Within r2SCAN+U, from the elastic constants, trigonal Ba2AlV2F11 [P32, No. 145] is found to have a compressional wave speed in the polycrystal of 4.41 km s⁻¹, a polycrystalline transverse sound velocity of 2.25 km s⁻¹ and a Debye characteristic temperature from elastic data of 308 K.

Within r2SCAN, from the elastic constants, orthorhombic Cd2ZnS3 [Cmc21, No. 36] is found to have a compressional wave speed in the polycrystal of 4.54 km s⁻¹, a polycrystalline transverse sound velocity of 2.17 km s⁻¹ and a Debye characteristic temperature from elastic data of 254 K.

Within r2SCAN+U, from the elastic constants, monoclinic ScV3O9 [C2/c, No. 15] is found to have a compressional wave speed in the polycrystal of 4.97 km s⁻¹, a polycrystalline transverse sound velocity of 2.98 km s⁻¹ and a Debye characteristic temperature from elastic data of 382 K.

Within r2SCAN, from the elastic constants, orthorhombic La3AlO6 [Cmc21, No. 36] is found to have a compressional wave speed in the polycrystal of 5.75 km s⁻¹, a polycrystalline transverse sound velocity of 2.92 km s⁻¹ and a Debye characteristic temperature from elastic data of 389 K.

CdZnGe2P4 [I-4] was studied in r2SCAN+rVV10, from the elastic constants, where its compressional wave speed in the polycrystal equals 5.67 km s⁻¹, its polycrystalline transverse sound velocity equals 3.22 km s⁻¹ and its Debye characteristic temperature from elastic data equals 383 K.

Within r2SCAN, from the elastic constants, trigonal Y2ScN3 [P-3m1, No. 164] is found to have a compressional wave speed in the polycrystal of 8.15 km s⁻¹, a polycrystalline transverse sound velocity of 4.98 km s⁻¹ and a Debye characteristic temperature from elastic data of 686 K.

Within r2SCAN, from the elastic constants, rhombohedral KSc(CO3)2 [R-3, No. 148] is found to have a compressional wave speed in the polycrystal of 5.71 km s⁻¹, a polycrystalline transverse sound velocity of 3.13 km s⁻¹ and a Debye characteristic temperature from elastic data of 403 K.

hexagonal NaMo3Se3 [P63/m, No. 176] was studied in r2SCAN+rVV10, from the elastic constants, where its compressional wave speed in the polycrystal equals 3.56 km s⁻¹, its polycrystalline transverse sound velocity equals 1.98 km s⁻¹ and its Debye characteristic temperature from elastic data equals 209 K.

Within r2SCAN, from the elastic constants, monoclinic Lu2O2(O2) [C2/m, No. 12] is found to have a compressional wave speed in the polycrystal of 5.42 km s⁻¹, a polycrystalline transverse sound velocity of 2.87 km s⁻¹ and a Debye characteristic temperature from elastic data of 412 K.

Ag2B2SeS3 [C2] was studied in r2SCAN, from the elastic constants, where its compressional wave speed in the polycrystal equals 4.97 km s⁻¹, its polycrystalline transverse sound velocity equals 2.29 km s⁻¹ and its Debye characteristic temperature from elastic data equals 298 K.

CuHgMn2O6 [C2/m] was studied in r2SCAN+U, from the elastic constants, where its compressional wave speed in the polycrystal equals 4.18 km s⁻¹, its polycrystalline transverse sound velocity equals 2.49 km s⁻¹ and its Debye characteristic temperature from elastic data equals 291 K.

Within r2SCAN, from the elastic constants, trigonal GaSiO3 [P-31m, No. 162] is found to have a compressional wave speed in the polycrystal of 7.90 km s⁻¹, a polycrystalline transverse sound velocity of 4.33 km s⁻¹ and a Debye characteristic temperature from elastic data of 614 K.

Within r2SCAN, from the elastic constants, orthorhombic In2TiO5 [Pnma, No. 62] is found to have a compressional wave speed in the polycrystal of 6.84 km s⁻¹, a polycrystalline transverse sound velocity of 3.61 km s⁻¹ and a Debye characteristic temperature from elastic data of 526 K.

Within r2SCAN, from the elastic constants, cubic Ca3ZnS4 [P-43m, No. 215] is found to have a compressional wave speed in the polycrystal of 5.08 km s⁻¹, a polycrystalline transverse sound velocity of 1.98 km s⁻¹ and a Debye characteristic temperature from elastic data of 218 K.

monoclinic KYBeF6 [P21/m, No. 11] was studied in r2SCAN, from the elastic constants, where its compressional wave speed in the polycrystal equals 5.01 km s⁻¹, its polycrystalline transverse sound velocity equals 2.76 km s⁻¹ and its Debye characteristic temperature from elastic data equals 383 K.

Within r2SCAN+U, from the elastic constants, monoclinic CuTaO3 [C2/m, No. 12] is found to have a compressional wave speed in the polycrystal of 3.85 km s⁻¹, a polycrystalline transverse sound velocity of 2.10 km s⁻¹ and a Debye characteristic temperature from elastic data of 269 K.

monoclinic ordered Mg0.25Zn0.75O [Cm, No. 8] was studied in r2SCAN, from the elastic constants, where its compressional wave speed in the polycrystal equals 6.35 km s⁻¹, its polycrystalline transverse sound velocity equals 2.97 km s⁻¹ and its Debye characteristic temperature from elastic data equals 437 K.

KAsO3 [P-1] was studied in r2SCAN, from the elastic constants, where its compressional wave speed in the polycrystal equals 3.47 km s⁻¹, its polycrystalline transverse sound velocity equals 1.84 km s⁻¹ and its Debye characteristic temperature from elastic data equals 229 K.

Within r2SCAN, from the elastic constants, CaP [P-62m] is found to have a compressional wave speed in the polycrystal of 6.55 km s⁻¹, a polycrystalline transverse sound velocity of 3.86 km s⁻¹ and a Debye characteristic temperature from elastic data of 440 K.

Within r2SCAN, from the elastic constants, tetragonal LiAlS2 [I-42d, No. 122] is found to have a compressional wave speed in the polycrystal of 6.32 km s⁻¹, a polycrystalline transverse sound velocity of 3.45 km s⁻¹ and a Debye characteristic temperature from elastic data of 419 K.

Within r2SCAN, from the elastic constants, orthorhombic NiPdTe [Pnma, No. 62] is found to have a compressional wave speed in the polycrystal of 4.34 km s⁻¹, a polycrystalline transverse sound velocity of 2.05 km s⁻¹ and a Debye characteristic temperature from elastic data of 267 K.

monoclinic YCuTe2 [P2/m, No. 10] was studied in r2SCAN, from the elastic constants, where its compressional wave speed in the polycrystal equals 3.56 km s⁻¹, its polycrystalline transverse sound velocity equals 1.91 km s⁻¹ and its Debye characteristic temperature from elastic data equals 206 K.

Within r2SCAN+rVV10, from the elastic constants, In4Te3 [Pnnm] is found to have a compressional wave speed in the polycrystal of 2.95 km s⁻¹, a polycrystalline transverse sound velocity of 1.68 km s⁻¹ and a Debye characteristic temperature from elastic data of 172 K.

hexagonal SrAs2O6 [P63/mcm, No. 193] was studied in r2SCAN, from the elastic constants, where its compressional wave speed in the polycrystal equals 6.50 km s⁻¹, its polycrystalline transverse sound velocity equals 3.56 km s⁻¹ and its Debye characteristic temperature from elastic data equals 500 K.

orthorhombic SrCaMgP2 [Cmc21, No. 36] was studied in r2SCAN+rVV10, from the elastic constants, where its compressional wave speed in the polycrystal equals 5.78 km s⁻¹, its polycrystalline transverse sound velocity equals 3.45 km s⁻¹ and its Debye characteristic temperature from elastic data equals 386 K.

Within r2SCAN, from the elastic constants, cubic LiAg3O4 [P-43n, No. 218] is found to have a compressional wave speed in the polycrystal of 4.80 km s⁻¹, a polycrystalline transverse sound velocity of 1.80 km s⁻¹ and a Debye characteristic temperature from elastic data of 254 K.

orthorhombic MnFeP [Pnma] was studied in r2SCAN, from the elastic constants, where its compressional wave speed in the polycrystal equals 7.02 km s⁻¹, its polycrystalline transverse sound velocity equals 4.01 km s⁻¹ and its Debye characteristic temperature from elastic data equals 585 K.

Within r2SCAN+U, from the elastic constants, rhombohedral CaCoTi(PO4)3 [R3c, No. 161] is found to have a compressional wave speed in the polycrystal of 8.12 km s⁻¹, a polycrystalline transverse sound velocity of 4.14 km s⁻¹ and a Debye characteristic temperature from elastic data of 591 K.

Within r2SCAN, from the elastic constants, monoclinic Sr5Si2N6 [C2/c, No. 15] is found to have a compressional wave speed in the polycrystal of 5.71 km s⁻¹, a polycrystalline transverse sound velocity of 3.06 km s⁻¹ and a Debye characteristic temperature from elastic data of 394 K.

trigonal BiGaTeO6 [P312, No. 149] was studied in r2SCAN, from the elastic constants, where its compressional wave speed in the polycrystal equals 5.79 km s⁻¹, its polycrystalline transverse sound velocity equals 3.07 km s⁻¹ and its Debye characteristic temperature from elastic data equals 431 K.

Within r2SCAN, from the elastic constants, monoclinic ordered CuTe0.5Se1.5 [Cc, No. 9] is found to have a compressional wave speed in the polycrystal of 3.42 km s⁻¹, a polycrystalline transverse sound velocity of 1.77 km s⁻¹ and a Debye characteristic temperature from elastic data of 202 K.

Within r2SCAN, from the elastic constants, monoclinic Mg2Si5N8 [Cc, No. 9] is found to have a compressional wave speed in the polycrystal of 10.29 km s⁻¹, a polycrystalline transverse sound velocity of 6.14 km s⁻¹ and a Debye characteristic temperature from elastic data of 903 K.